Calculated properties

vdW-DF gives Ba1 Ni4 O7 [#176] (remark: doubtful: it includes the strain energy of another functional's geometry) an energy of formation of -1.3 eV/atom.

PET-OMat-S+D3(BJ) (machine-learned potential) gives Cd4 Mg4 S7 Se1 [#156] an energy of formation of -1.1 eV/atom.

r2SCAN gives PbSn2S3 [P-3m1] an energy of formation of -0.5 eV/atom.

LAK gives CuPt2IrAl4 [Cmmm] (remark: doubtful: it includes the strain energy of another functional's geometry) an energy of formation of -0.8 eV/atom.

RPA@PBEsol gives Fe1 Ga2 Ni1 [#123] (remark: doubtful: it includes the strain energy of another functional's geometry) an energy of formation of -0.2 eV/atom.

PBEsol gives NaCuSe [P63/mmc] an energy of formation of -0.6 eV/atom.

r2SCAN predicts that Ag6 Sn1 [#166] has an energy of formation of 0.0 eV/atom.

PET-OMat-S (machine-learned potential) gives Ga1 Se2 Te2 Tl1 Zn1 [#5] an energy of formation of -0.4 eV/atom.

rev-vdW-DF2 gives Hf1 Mo1 Se8 Sn2 [#12] an energy of formation of -0.5 eV/atom.

OFR2 gives orthorhombic CaVO<sub>3</sub> (remark: doubtful: it includes the strain energy of another functional's geometry) an energy of formation of -2.9 eV/atom.

r2SCAN predicts that Ag1 Cd1 Cu1 Si1 Te4 [#82] has an energy of formation of -0.2 eV/atom.

PBEsol gives Ga3 Zr2 [#63] an energy of formation of -0.6 eV/atom.

rMS-RPBEl predicts that Ge3 Hf4 Si5 [#8] (remark: doubtful: it includes the strain energy of another functional's geometry) has an energy of formation of -0.5 eV/atom.

PET-OMat-S+D3(BJ) (machine-learned potential) gives SiH3Cl [Cmc21] an energy of formation of -0.4 eV/atom.

LDA gives Fe2 Ga4 Ni1 Y1 [#166] (remark: doubtful: it includes the strain energy of another functional's geometry) an energy of formation of -0.3 eV/atom.

HSE06 predicts that Al3 As8 Ga3 In2 [#156] has an energy of formation of -0.5 eV/atom.

r2SCAN predicts that Co1 In1 Mg1 Pt1 [#123] has an energy of formation of -0.3 eV/atom.

MACE-MPA-0+D3(BJ) (machine-learned potential) gives B1 Cl5 H3 N1 Si1 Sn1 [#11] an energy of formation of -0.8 eV/atom.

WC gives Fe7 Sc1 Zr1 [#8] (remark: doubtful: it includes the strain energy of another functional's geometry) an energy of formation of -0.1 eV/atom.

HSE06 gives Co4 Pt1 Ti3 [#166] an energy of formation of -0.2 eV/atom.

r2SCAN-L gives Lu3 O6 Sc1 [#148] (remark: doubtful: it includes the strain energy of another functional's geometry) an energy of formation of -3.8 eV/atom.

PBEsol predicts that O3 Sc8 Te1 [#107] has an energy of formation of -1.6 eV/atom.

PBEsol predicts that Ag2ZnGeSe2Te2 [P1] has an energy of formation of -0.1 eV/atom.

BEEF-vdW gives Lu5 Ni2 Ru4 Y1 [#139] an energy of formation of -0.5 eV/atom.